DFT results

r2SCAN+rVV10 run on Fm3̄m HfN(100) on an I4₁/amd WB(001) substrate finished: work of separation = 3.95 J/m², shortest distance across = 2.59 Å, contact potential = -2.45 eV